Calculated properties

compound & symmetry & method & result & measured \\
\hline
NaTiO2 & Fd-3m & r²SCAN & theoretical least direct gap 0.20 eV & - \\
NaGaMo3O8 & P63mc & r²SCAN+U & theoretical least direct gap 2.66 eV & - \\
HgMn2S3 & P3m1 & HSE06 & theoretical least direct gap 1.58 eV & - \\
Li4Al2Ti5Nb4O25 & P1 & HSE06 & theoretical least direct gap 3.79 eV & - \\
Cs2Zn3Te4 & Ibam & r²SCAN & theoretical least direct gap 2.18 eV & - \\
Cs3ScSi2O6F2 & P-3m1 & HSE06 & theoretical least direct gap 5.98 eV & - \\
SrZn2As2 & P-3m1 & HSE06 & theoretical least direct gap 1.15 eV & - \\
AlS & P63/mmc & HSE06+D3 & theoretical least direct gap 3.11 eV; density 2.35 g/cm³; energy above competing phases 77 meV/atom & - \\
HfZrCl8 & C2 & HSE06 & theoretical least direct gap 4.47 eV; theoretical band gap with spin-orbit coupling 4.46 eV & - \\
LaAl3(BO3)4 & R32 & HSE06 & theoretical least direct gap 7.29 eV; theoretical band gap with spin-orbit coupling 7.13 eV; density 4.06 g/cm³; energy above competing phases 18 meV/atom & - \\
SrPtH3 & C2/c & r²SCAN+rVV10 & theoretical least direct gap 1.76 eV & - \\
Cs2GaAlSe4 & C2 & HSE06 & theoretical least direct gap 3.57 eV & - \\
GeTe2 & P21/c & HSE06 & theoretical least direct gap 1.33 eV & - \\
HfZr2GeO8 & I-42m & HSE06 & theoretical least direct gap 6.08 eV & - \\
GaAlF6 & R-3 & HSE06 & theoretical least direct gap 8.93 eV; theoretical band gap with spin-orbit coupling 8.91 eV & - \\
LaBi3Te6 & C2/m & HSE06 & theoretical least direct gap 1.74 eV; density 6.57 g/cm³; energy above competing phases 49 meV/atom & - \\
NaCaBr3Cl2 & Pnma & r²SCAN & theoretical least direct gap 2.22 eV; theoretical band gap with spin-orbit coupling 2.13 eV & - \\
La2W3O12 & C222 & r²SCAN0 & theoretical least direct gap 7.00 eV; density 4.80 g/cm³; energy above competing phases 151 meV/atom & La2W3O12 (C2/c): density 6570 kg/m³, or 6.57 g/cm³ \\
KAgTa2Si4O14 & Cmm2 & HSE06 & theoretical least direct gap 5.17 eV; theoretical band gap with spin-orbit coupling 5.10 eV & - \\
CuCd2GaTe4 & I-42m & HSE06+D3 & theoretical least direct gap 1.51 eV; theoretical band gap with spin-orbit coupling 1.23 eV; density 6.06 g/cm³; energy above competing phases 22 meV/atom & - \\
Cu10Mn3S8 & Cc & HSE06 & theoretical least direct gap 1.99 eV & - \\
In7AlO12 & I41/acd & HSE06 & theoretical least direct gap 2.65 eV & - \\
KSrBiTeO6 & P-1 & HSE06 & theoretical least direct gap 3.45 eV & - \\
KTaO2 & P63/mmc & HSE06 & theoretical least direct gap 1.96 eV; theoretical band gap with spin-orbit coupling 1.96 eV & - \\